DFT results

When gaseous Ti(OiPr) (name: isopropoxotitanium) is calculated with ωB97M-V//ωB97X-D3(BJ) (remark: a ground state's spin is unsure), the cation energy change on optimisation from the neutral molecule's geometry is -0.24 eV and the E(anion, optimized) − E(anion, neutral geometry) is -0.05 eV.
When As_Al in α-AlF3 (growth conditions chosen to minimise the dopant's formation energy, chemical potentials of 0 eV (As) and -6.41 eV (Al) referenced to the elements) is calculated with r2SCAN with HSE06 band edges (remark: not checked against measurements), the E_form at the VBM (q = +1) is -1.56 eV, the E_form at the VBM (q = 0) is 2.01 eV, the E_form at the VBM (q = -1) is 10.77 eV and the ΔHf (EF = E_VBM + Eg/2) is 2.01 eV.